First-principles data

formula & space group & system & theory & remark & result \\
\hline
TiN(100) (clean surface) & - & tricarbonyl(trimethylenemethane)ruthenium adsorbed on a full inhibitor layer of acetylacetone (enol) (bound by Hacac → C5H7O2* + ½ H2; 3.4 per nm²), less one molecule per cell,, 1.78 nm² of surface per supercell & r2SCAN+rVV10 & its electronic state is in doubt & minimum distance between hydrogen atoms of the molecule and hydrogen atoms of the inhibitors 2.23 Å; z(Ru, precursor) − z(top heavy atom, undisturbed layer) 3.5 Å; Bader charge of the adsorbate -0.01 e \\
dried amorphous SiO2, with strained, exposed Si and 1.4 free OH per nm² & - & reaction [C6H5N]H* + HfCl4 → [C6H5N]HfCl3* + HCl at a full inhibitor layer of aniline (bound by aniline → C6H6N* + H*; 1.4 per nm²), less one molecule per cell,, 1.45 nm² cell, gas at 10 Pa & transition-state theory on ωB97M-V//r2SCAN+rVV10 & not checked against measurements; an unconfirmed saddle; one patch of a glass that a learned potential made; the slab has a lower form; with estimated vibrations & log10(k/s⁻¹) from the adsorbed state at 250 °C -5.1 \\
cubic elemental rhodium & No. 225 & F–vacancy complex, F coordination: 9 Rh, incl. E$_{f}$(vacancy), F source: HF, H$_{2}$ released & r²SCAN & not checked against measurements & heat of solution without zero-point correction 3.74 eV; ZPE-corrected solution energy 3.65 eV \\
initially unpassivated iridium (111) surface with fluorine adsorbed to an areal density of 5.2 atoms/nm² & - & removal of one surface atom as IrF(g), periodic surface cell, 0.76 nm² in area & RPBE//r2SCAN+rVV10 & not checked against measurements; an upper bound & ΔE$_{rem}$ (minimum over sites found, any ligands supplied by the surface) 6.51 eV \\
individual Nb atom on a substrate-free, vacancy-free h-BN single layer & - & - & rev-vdW-DF2 on r2SCAN+rVV10 geometries & not checked against measurements; assumes that the spin changes freely & through-sheet diffusion barrier from where the atom lands 4.22 eV \\
Ru(0001) with adsorbed Ru(CH$_{2}$CHCHCH$_{2}$)(CO)$_{3}$ & - & - & rev-vdW-DF2 & this method missed its lab check on binding energies & harmonic-oscillator adsorption free energy at 10 Pa, 200 °C -2.80 eV; harmonic-oscillator adsorption free energy at 10 Pa, 300 °C -2.49 eV; harmonic-oscillator adsorption free energy at 10 Pa, 400 °C -2.17 eV \\
HfSiO$_{4}$ glass & - & reaction Si-O + H2O → Si-OH + H-O of one molecule with one Si-O bond, single typical site, bond length 1.61 Å, target Si coordination: 4 O, leaving O coordination: 1 Si and 2 Hf, angles to the bond at O: 96°, 159° & r2SCAN on r2SCAN+rVV10 geometries & not checked against measurements; a learned potential made the glass; other bonds change too; the search is unsure in glasses with a metal & initial-state energy (molecule next to the bond) referenced to the free gas and the bare glass 0.30 eV \\
BPSG dielectric containing three boron and two phosphorus atoms per 14 silicon atoms (represented by Si$_{28}$B$_{6}$P$_{4}$O$_{75}$) & - & reaction P-O + H2O → P-OH + H-O of one molecule with one P-O bond, for cleavage of an individual 1.58 Å P–O bond chosen for a low-lying transition state, target P bearing 4 O, departing O shared by 1 P and 1 Si, bridging angle 131° & rev-vdW-DF2 on r2SCAN+rVV10 geometries & barely checked against measurements; the glass is a bond-switching model; other bonds change too; probably about 0.2 eV too low, to judge by coupled cluster on molecules; the highest of 3 saddles; the H passes by way of another atom; a higher saddle may lie on the way & TS energy (relative to the isolated molecule and bare glass) 0.74 eV \\
gaseous PbOF & - & name: fluorooxolead & ωB97M-V//ωB97X-D3(BJ) & not checked against measurements & IE_v 10.58 eV; adiabatic electron affinity E$_{ea}$ 2.74 eV; vertical electron detachment energy of the anion 3.12 eV \\
wz-Al$_{0.75}$Sc$_{0.25}$N with a cation-site Ga concentration of 50% & - & cell and ions relaxed to zero stress, single Ga$_{24}$Sc$_{12}$Al$_{12}$N$_{48}$ SQS cell & r2SCAN+rVV10 & - & effective coordination number around Ga 4.0; average length of bonds to Ga 1.955 Å; effective coordination number around Al 4.0; average length of bonds to Al 1.900 Å; effective coordination number around Sc 4.0; average length of bonds to Sc 2.075 Å \\
beta-trisilicon tetranitride & - & complex of substitutional carbon on the silicon site and substitutional hafnium on the silicon site (CSi–HfSi), charge 0, C1 but nearly Cs symmetry, local vibrational mode: the 2nd highest of 2 & r²SCAN & may lie within the host's longitudinal optical band & mode kinetic energy fraction on the defect C 0.54; KE(N)/KE(mode) for N at 1.40 Å from defect C (higher ratio of 2 such atoms) 0.11; fraction of the mode's kinetic energy on an N atom 1.40 Å from the defect's C (smaller fraction of 2 such atoms) 0.11; angle between the c axis and the displacement of the defect C atom 1 degrees \\
orthorhombic LuCoGe$_{2}$ & No. 63 & r²SCAN meta-GGA geometry, axes labelled b, c, a from longest to shortest & PBEsol + Boltzmann transport with a constant mean free path & not checked against measurements & Δρ$_{⊥}$/ρ$_{0}$ (orbital, averaged over three axes, Bλ = 100 T·nm) 1.6 %; Δρ$_{⊥}$/ρ$_{0}$ (orbital, averaged over three axes, Bλ = 1000 T·nm) 41 %; orbital Δρ$_{∥}$/ρ$_{0}$ averaged over three axes at Bℓ = 100 T·nm 0.86 %; orbital Δρ$_{∥}$/ρ$_{0}$ averaged over three axes at Bℓ = 1000 T·nm 18 % \\
cubic copper & No. 225 & interstitial-substitutional B-P pair (P on the Cu site), 108-atom host supercell & RPBE on rescaled r2SCAN geometries & not checked against measurements; the lone B has another site of nearly the same energy & binding energy (most stable structure identified, positive for attraction and negative for repulsion) 0.480 eV \\
the reaction CHNH* → CH* + NH* on Al-terminated γ-TiAl(110) & - & - & rev-vdW-DF2 & not checked against measurements & reaction energy with each species adsorbed separately -1.31 eV \\
CH3CCH adsorbed on Al/Ir-terminated IrAl(110) & - & - & detailed balance with unit sticking on optB88-vdW//rev-vdW-DF2 & the same calculation in rev-vdW-DF2 missed its lab check on binding energies & log10(k$_{des}$/s⁻¹) at 200 °C -8.7; log10(k$_{des}$/s⁻¹) at 300 °C -4.2; log10(k$_{des}$/s⁻¹) at 400 °C -1.0 \\
amorphous Ta2O5 with 4.7 OH per nm² & - & reaction O-H* + HfCl4 → O-HfCl3* + HCl at a full inhibitor layer of butanethiol (bound by BuSH + OH* → C4H9S* + H2O; 3.1 per nm²), less one molecule per cell,, 1.27 nm² cell, gas at 10 Pa & transition-state theory on rev-vdW-DF2//r2SCAN+rVV10 & not checked against measurements; one patch of a glass that a learned potential made; the separated products may be too high; the slab has a lower form; with estimated vibrations & Arrhenius activation energy for desorption of the gaseous product at 250 °C 0.27 eV; common logarithm of k$_{des}$ in s⁻¹ for the volatile product at 250 °C 12.9 \\